We ran PBEsol on RuCo2Ni (#8) ((010) biaxial strain, ε_∥ = +4.5%, ε_⊥ = 0) and found that its magnetic moment is 1.0 Bohr magnetons per atom.